Q: What does HSE give for Hf2TaN3 [Immm]?
A: The calculated energy gap is 0.00 eV.

Task: estimate the evGW0@r²SCAN result for ScTaO4 [I41md] (on the lattice of IrTaO4).
Answer: calculated energy gap 5.33 eV

Q: What does DD-r²SCANH give for Ga2GeTe [I-42d] (at 4 GPa)?
A: The calculated energy gap is 1.36 eV.

Q: What does HSE give for AlInWO6 [P312] (biaxially strained by -1% in the (10-10) plane)?
A: The calculated energy gap is 3.70 eV.

Task: estimate the GGA-PBEsol result for Ge5SSe3Te [R3m] (1.5 GPa).
Answer: calculated energy gap 0.24 eV

Task: estimate the HSE result for CaYAgSe3 [Cmcm] (constrained to the SrYAgSe3 lattice).
Answer: calculated energy gap 2.16 eV

Task: estimate the HSE result for InAl2BN4 [P-42m] (+3.6% [001] uniaxial strain, lateral dimensions fixed).
Answer: calculated energy gap 3.25 eV

Task: estimate the HSE result for Cu3SbTeS3 [R3m].
Answer: calculated energy gap 0.00 eV